Co2Pt5Ni3 in C2/m, +1.6% biaxial strain in the (001) plane
functional: EAM (force field)
cell volume per atom: 13 Å^3/atom

AgCuS₆ in C2/m
functional: r2SCAN+rVV10
cell volume per atom: 21 Å^3/atom

Ga₇AlTe₂Se₆ in P3m1, +1% uniaxial strain parallel to [11̄00]
functional: rev-vdW-DF2
cell volume per atom: 26 Å^3/atom

Sr₄As₂ClBr in P1̄, at p = 6 GPa
functional: PET-MAD-S 1.6 (machine-learned potential)
cell volume per atom: 28 Å^3/atom

InTe2 in P-3m1
functional: r2SCAN+D3(BJ)
cell volume per atom: 30 Å^3/atom

CsCaBiBr6 in P-31m
functional: HSE
cell volume per atom: 43 Å^3/atom

NaLi₂WF₆ in R3̄
functional: WC
remark: doubtful: a missing or small moment may come from starting with too little spin, or none
cell volume per atom: 12 Å^3/atom

Ba₆Mo₂N₆O in R3̄
functional: GGA-PBEsol
cell volume per atom: 21 Å^3/atom

FePd₃ in P4/mmm
functional: r²SCAN
cell volume per atom: 14 Å^3/atom

InAl₂C in P6₃/mmc
functional: GGA-PBEsol
cell volume per atom: 15 Å^3/atom

CoPt2Cu2 in P-3m1
functional: GGA-PBEsol
cell volume per atom: 13 Å^3/atom

Pb₅MgSe₃Te₃ in P3m1, ε_biax = -3% in the (112̄0) plane
functional: HSE
cell volume per atom: 29 Å^3/atom

FePdS₂ in P6̄m2, at p = 8 GPa
functional: GGA-PBEsol
cell volume per atom: 14 Å^3/atom

CoNi₃ in P6̄m2, ε_biax = +1% in the (0001) plane
functional: MEAM (force field)
cell volume per atom: 11 Å^3/atom

Nb2CoAl4 in Cm, spins alternating (110) planes
functional: GGA-PBEsol
cell volume per atom: 15 Å^3/atom

Hg4SeS3 in Cmmm
functional: GGA-PBEsol
cell volume per atom: 21 Å^3/atom